Q: What does DFT (PBEsol) give for HfVO4 (I-4m2)?
A: The total magnetic moment per atom is 0.2 Bohr magnetons per atom.

Q: What does DFT (PBEsol) give for the (001) face of Ag (Fm3̄m, #225) (film thickness 12.2 Å)?
A: The electronic density of states near the Fermi level (within about 0.2 eV) is 0.287 states/eV per atom.

Task: estimate the PBE+D3(BJ) result for a 2D sheet of Bi₄SSe₅ (C2/m, #12) (number of layers: 2).
Answer: mean NN distance 2.886 Å, thickness between the outermost atoms 16.49 Å and average layer-to-layer distance 9.486 Å

Task: estimate the DFT (PBEsol) result for Ta3In5 (Im-3m).
Answer: electronic density of states near the Fermi level (within about 0.4 eV) 0.841 states/eV per atom

Q: What does SevenNet-0 (machine-learned potential) give for ScGaO₃ (C2/m, #12)?
A: The cell volume per atom is 12 Å3/atom.

Task: estimate the DFT (PBE) result for AlB₂ (P6/mmm, #191).
Answer: formation energy -0.1 eV atom⁻¹
Experiment gives it a formation enthalpy of -66.94 kJ/mol, or -0.2313 eV/atom (298 K).

Q: What does r2SCAN+D3(BJ)-ATM give for MgCd₂Zn₃O₆ (C2, #5)?
A: The electron effective mass m* is 0.18 mₑ.

Task: estimate the r2SCAN+D3(BJ) result for a 2D sheet of AsSbSe₂Te (R3m, #160) (number of layers: 2) (remark: doubtful).
Answer: IP 5.4 eV

Task: estimate the DFT (LDA) result for the (11-20) surface of MoP (P-6m2) (9.7 Å film) (remark: doubtful: it includes the strain energy of another functional's geometry).
Answer: surface energy 2.8 J/m2

Task: estimate the DFT (PBE) result for AlB₂P₂As (P3m1, #156).
Answer: cell volume per atom 15 Å3/atom

Q: What does r2SCAN+D4 give for In₄AlGa₃S₄Se₄ (Pm, #6) (remark: doubtful: it includes the strain energy of another functional's geometry)?
A: The formation energy is -0.7 eV atom⁻¹.

Q: What does HSE06@PBE give for the (100) face of PbGeSSe (Pmn2₁, #31) (film thickness 8.0 Å)?
A: The electron affinity χ is 3.6 eV.